RPBE on rescaled r2SCAN geometries run on copper [#225], Al-Co pair (Al on Cu's site and Co on Cu's site), supercell of 108 sites, pair distance 2.55 Å, ideal sites 2.53 Å apart, 4 shared host neighbours (remark: the same calculation in r2SCAN missed its lab check on indium's pairs in Cu and Ag) finished: E_bind (> 0 attractive, < 0 repulsive) = 0.121 eV